DFT results

When O4SiZr (zircon, I41/amd) is measured, the electronic permittivity is 3.84 (above 10^12 Hz), the refractive index is 1.92 (visible light) and the size of the birefringence is 0.059 (high-type zircon).
Task: estimate the DFT-PBEsol result for O4SiZr in P4/nbm, #125.
Answer: lowest q = 0 optical phonon frequency ν_opt (minus sign if imaginary) 169.3 cm-1, average high-frequency dielectric constant 4.735, direction-averaged n(0) 2.176 and birefringence (ne − no) -0.076

Task: estimate the CHGNet 0.3.0 (machine-learned potential) result for CdCo4MgO6 in P3m1, #156.
Answer: lowest q = 0 optical phonon frequency ν_opt (minus sign if imaginary) 31.01 cm-1

Q: What does MACE-MPA-0 (machine-learned potential) give for FePtNi2 in F-43m?
A: The lowest q = 0 optical phonon frequency ν_opt (minus sign if imaginary) is 127.5 cm-1.

Q: What does DFT-r2SCAN give for Li2O in Pn-3m, #224?
A: The lowest q = 0 optical phonon frequency ν_opt (minus sign if imaginary) is -94.11 cm-1.

Q: What does DFT-PBEsol give for MgZn2 in Fd-3m, #227 (constrained to the MgCu2 lattice)?
A: The lowest q = 0 optical phonon frequency ν_opt (minus sign if imaginary) is 95.25 cm-1.

Q: What does PET-OMat-S (machine-learned potential) give for Cu8S4SeTe3 in Cmm2, #35?
A: The lowest q = 0 optical phonon frequency ν_opt (minus sign if imaginary) is -109.2 cm-1.

Q: What does DFT-PBE give for α-cristobalite SiO2 in P41212?
A: The lowest q = 0 optical phonon frequency ν_opt (minus sign if imaginary) is 38.74 cm-1.

Q: What does PET-OMAD-S (machine-learned potential) give for AuBr6Cs2In in Fm-3m, #225?
A: The lowest q = 0 optical phonon frequency ν_opt (minus sign if imaginary) is 22.68 cm-1.

Task: estimate the PET-OMat-S (machine-learned potential) result for Cr3O6Ti in R3, #146.
Answer: lowest q = 0 optical phonon frequency ν_opt (minus sign if imaginary) 126.1 cm-1

Task: estimate the MACE-MPA-0 (machine-learned potential) result for CuSbSr in P6_3/mmc, #194.
Answer: lowest q = 0 optical phonon frequency ν_opt (minus sign if imaginary) 65.20 cm-1

Q: What does DFT-PBEsol give for rhombohedral CuO2Sc?
A: The lowest q = 0 optical phonon frequency ν_opt (minus sign if imaginary) is 134.7 cm-1, the average high-frequency dielectric constant is 6.066, the direction-averaged n(0) is 2.463 and the birefringence (ne − no) is -0.165.

Task: estimate the MACE-MPA-0 (machine-learned potential) result for PtPdAu6 in P4/mmm.
Answer: lowest q = 0 optical phonon frequency ν_opt (minus sign if imaginary) 58.33 cm-1

Task: estimate the DFT-PBEsol result for BaS2 in C2/c, #15 ((001) biaxial strain, ε = +2%).
Answer: lowest q = 0 optical phonon frequency ν_opt (minus sign if imaginary) 68.80 cm-1, average high-frequency dielectric constant 5.316 and direction-averaged n(0) 2.306

Q: What does DFT-r2SCAN give for OsSb2 in Pnnm, #58 (uniaxially strained by -1% along [100])?
A: The lowest q = 0 optical phonon frequency ν_opt (minus sign if imaginary) is 99.56 cm-1.

In the lab, unstrained O2Ti (rutile, P42/mnm) shows an electronic permittivity of 7.37 (weighted mean over directions), a refractive index of 2.903 (at 589 nm, higher of two principal indices) and a size of the birefringence of 0.28 (at 589 nm).
Task: estimate the DFT-PBEsol result for rutile O2Ti in P4_2/mnm, #136 ((001) biaxial strain, ε = -1%).
Answer: lowest q = 0 optical phonon frequency ν_opt (minus sign if imaginary) 80.19 cm-1, average high-frequency dielectric constant 7.933, direction-averaged n(0) 2.817 and birefringence (ne − no) 0.220

Task: estimate the PBE+D3(BJ) result for Te-I (+1.6% strain along [11-20], no Poisson relaxation).
Answer: lowest q = 0 optical phonon frequency ν_opt (minus sign if imaginary) 80.16 cm-1

Q: What does MACE-MPA-0 (machine-learned potential) give for rutile IrO2 ((110) biaxial strain, ε = +1%)?
A: The lowest q = 0 optical phonon frequency ν_opt (minus sign if imaginary) is 142.9 cm-1.

Q: What does DFT-PBEsol give for In2O3 in P-3m1, #164?
A: The lowest q = 0 optical phonon frequency ν_opt (minus sign if imaginary) is 101.1 cm-1.

Task: estimate the MACE-MPA-0+D3(BJ) (machine-learned potential) result for AlBN2 in P-6m2, #187.
Answer: lowest q = 0 optical phonon frequency ν_opt (minus sign if imaginary) -288.3 cm-1

Q: What does PET-OMat-S (machine-learned potential) give for Rb4PtPdC4 in P-3m1?
A: The lowest q = 0 optical phonon frequency ν_opt (minus sign if imaginary) is 31.49 cm-1.

Q: What does PET-OMat-S (machine-learned potential) give for tetrataenite (FeNi)?
A: The lowest q = 0 optical phonon frequency ν_opt (minus sign if imaginary) is 202.9 cm-1.

Q: What does PET-OMat-S (machine-learned potential) give for Al2BGaN4 in Pm, #6?
A: The lowest q = 0 optical phonon frequency ν_opt (minus sign if imaginary) is -89.39 cm-1.

Q: What does DFT-PBE give for tetragonal ClLaO in P4/nmm, #129 ((100) biaxial strain, ε = +3%)?
A: The lowest q = 0 optical phonon frequency ν_opt (minus sign if imaginary) is 85.67 cm-1, the average high-frequency dielectric constant is 4.197 and the direction-averaged n(0) is 2.049.

Q: What does DFT-PBEsol give for AsBGaP in P3m1, #156?
A: The lowest q = 0 optical phonon frequency ν_opt (minus sign if imaginary) is 96.22 cm-1.